Calculated properties

DFT-r2SCAN predicts that CdMg$_{2}$N$_{2}$ (P$\bar{3}$m1) (remark: without LO-TO splitting) has a highest optical phonon frequency at Γ of 513 1/cm. DFT-PBEsol predicts that hcp Mg (remark: without LO-TO splitting) has a highest optical phonon frequency at Γ of 256 1/cm. Experimentally, it has a highest zone-centre phonon of 7.23 THz, or 241 cm⁻¹ (hcp, 290 K, Γ3+ mode, from force-constant fit to measured phonon data).